Compound  Space group  Case  Method  Remark  Result
C1 N2 Nb1 W2  P3m1, No. 156  neutral missing nitrogen atom (v_N) (next to 6 W), 24-atom supercell, elemental reference states  DFT-PBE  -  ΔEf 1.81 eV
ordered Mg0.5Zn0.5O  P3m1, No. 156  neutral oxygen self-interstitial (O_i), 36-atom supercell, elemental reference states  DFT-PBEsol  -  ΔEf 1.44 eV
Be1 Si1 Zr1  P63/mmc, No. 194  (11-20)-oriented surface, film 7.4 angstroms in thickness  hybrid DFT (HSE06)  doubtful: the k-points may have missed a band edge, or a crossing of bands  calculated band gap Eg 0.18 eV
ZrWN2  P-6m2  -  DFT-PBEsol  -  mean density of states in a window of roughly ±0.2 eV centred on EF 0.391 states/eV per atom; mean magnitude of the group velocity on the Fermi surface 6.048 10⁵ m/s